Simulation summary

Compound	Symmetry	System	Theory	Remark	Boron-11 hyperfine tensor eigenvalue closest to zero [MHz]	Intermediate-magnitude principal value of A(¹¹B) [MHz]	Boron-11 HFC principal value (largest in magnitude) [MHz]	Part of the ¹¹B hyperfine constant a_iso due to core-electron spin polarization [MHz]
h-BN	P63/mmc	Be on B's site next to a vacancy of N, at the measured lattice, charge +1, spin 1/2, about Cs symmetry, nucleus: B with 2 N at 1.38 Å, with the most spin, mean of 2 alike	HSE06 hybrid DFT	this charge is never the stable one; in a test radical the isotropic part was over 25% off the all-electron value	73.2	75.9	128	-21.0
magnesia	-	defect pair of B replacing Mg and a vacant O site, charge +2, spin 1/2, about Cs symmetry, nucleus: B with 3 O at 1.40 Å and 3 Mg at 2.44 to 2.45 Å, part of the defect, 4.87 Å from the atom with the most spin	HSE06 hybrid DFT	in a test radical the isotropic part was over 25% off the all-electron value	-0.07	-2.12	-2.24	0.12